Simulation summary

Crystal; Symmetry; Functional; max. atomic moment [μB]; Volume magnetization μ0M [T]; Magnitude of the spin polarisation P at the Fermi energy [%]; Energy of the lowest non-ferromagnetic order relative to the ferromagnetic state [meV per magnetic atom]
rhombohedral LiMn2Si2Te6; R3, #146; r²SCAN; 4.33; 0.00; 0.00; -7